cubic Cd1 Na1 P1 (space group F-43m); HSE06 hybrid DFT; theoretical VBM–CBM gap 0.9 eV